{"compound": "SnCdAsP", "space_group": "Cc", "method": "r²SCAN+rVV10", "G-modulus [GPa]": 28, "E [GPa]": 73}
{"compound": "SnZn2SiN4", "space_group": "Pmn2_1", "system": "(0 1 0)-oriented surface", "method": "r2SCAN meta-GGA", "IE (semilocal DFT) [eV]": 5.56, "electron affinity χ from a semilocal functional [eV]": 3.96}
{"compound": "PrRbTe4", "space_group": "P4/nbm", "system": "(1 1 3)-oriented surface", "method": "r2SCAN meta-GGA", "E_surf [J/m^2]": 0.36}
{"compound": "Pd2YP2", "space_group": "I4/mmm", "method": "DFT-LDA", "enthalpy of formation [eV per atom]": -1.06}
{"compound": "As2TeSe2", "space_group": "P2_1/m", "method": "optB86b-vdW", "enthalpy of formation [eV per atom]": -0.05}
{"compound": "Mg4TeSe2S", "space_group": "P-4m2", "method": "r²SCAN+rVV10", "G-modulus [GPa]": 16, "E [GPa]": 44}
{"compound": "rhombohedral BiAlO3", "space_group": "R3c", "system": "(10-14) surface", "method": "r²SCAN+rVV10", "E_surf [J/m^2]": 1.51}
{"compound": "PbCa3Te4", "space_group": "Cmmm", "method": "r²SCAN+rVV10", "enthalpy of formation [eV per atom]": -1.55}
{"compound": "CrLi2NaO4", "space_group": "I-42m", "method": "r²SCAN+U", "compression modulus [GPa]": 58}
{"compound": "Ag16PdTa15O48", "space_group": "R-3", "method": "r2SCAN meta-GGA", "compression modulus [GPa]": 194}
{"compound": "InAl3As4", "space_group": "P-43m", "system": "Pd on Al's site", "method": "r²SCAN, against HSE06's band edges", "donor energy level below the bottom of the conduction band [eV]": 1.67, "acceptor energy level EA measured from the top of the valence band [eV]": 0.92, "deepest defect level measured from the nearest band edge [eV]": 0.92}
{"compound": "ScTeSe", "space_group": "Cmcm", "method": "r²SCAN+rVV10", "cell volume per atom [A^3/atom]": 26.6}
{"compound": "SnPtSc2", "space_group": "P2_1/m", "method": "r²SCAN+rVV10", "magnetic moment per atom [Bohr magnetons per atom]": 0.00}
{"compound": "Pb2Ca3O7", "space_group": "Cmc2_1", "method": "r2SCAN meta-GGA", "magnetic moment per atom [Bohr magnetons per atom]": 0.00}
{"compound": "Be2MnSi", "space_group": "I-4m2", "method": "r2SCAN meta-GGA", "enthalpy of formation [eV per atom]": -0.25}
{"compound": "Heusler Ni2LiGe", "method": "r2SCAN meta-GGA", "G-modulus [GPa]": 46, "E [GPa]": 124}
{"compound": "AlIn2Ti5", "space_group": "I4/mcm", "method": "r²SCAN+rVV10", "mass density [g/cm^3]": 5.72, "signed distance to the hull of all other phases (positive above) [meV/atom]": 11, "cohesive energy per atom [eV per atom]": 4.48, "density of states at the Fermi energy [per eV per atom]": 0.47}
{"compound": "ZnCoSi2O6", "space_group": "C2/c", "method": "r²SCAN+U", "largest atomic magnetic moment [μ_B]": 2.62, "magnetisation μ0M [T]": 0.00, "ferromagnetic stabilization energy relative to the lowest competing magnetic order [meV per magnetic atom]": -1}
{"compound": "FeNi2SbO6", "space_group": "R3", "system": "neutral Fe vacancy", "method": "r²SCAN+U", "total magnetic moment change ΔM upon vacancy formation [μ_B]": 4}
{"compound": "BiZn4Cr3P8O28", "space_group": "P1", "method": "r²SCAN+U", "largest atomic magnetic moment [μ_B]": 3.15, "magnetisation μ0M [T]": 0.00, "ferromagnetic stabilization energy relative to the lowest competing magnetic order [meV per magnetic atom]": -1}
{"compound": "VTeS", "space_group": "R3m", "method": "r²SCAN+rVV10", "mass density [g/cm^3]": 5.48, "signed distance to the hull of all other phases (positive above) [meV/atom]": 191, "cohesive energy per atom [eV per atom]": 4.22, "density of states at the Fermi energy [per eV per atom]": 0.22}
{"compound": "HgTlSe", "space_group": "P2_1/c", "method": "r2SCAN meta-GGA", "magnetic moment per atom [Bohr magnetons per atom]": 0.00}
{"compound": "Y6As5Te", "space_group": "C2/m", "method": "r²SCAN+rVV10", "cell volume per atom [A^3/atom]": 25.1}
{"compound": "Bi3Sb", "space_group": "R3m", "method": "r²SCAN+D4", "compression modulus [GPa]": 33}